Calculated properties

crystal; system; functional; remark; transition level above valence band of amorphous InGaZnO4 (+1/0) [eV]
oxygen interstitial close to the amorphous SiO2/amorphous InGaZnO4 interface; 1.2 Å into the amorphous InGaZnO4 from interface 1, bonded to 1 In + 1 O at charge +2, bonded to 2 Ga + 1 In at charge -2; HISS; "one site in one model; the defect moves or rebonds away from this site; the same calculation in HSE06 missed its lab check"; 1.58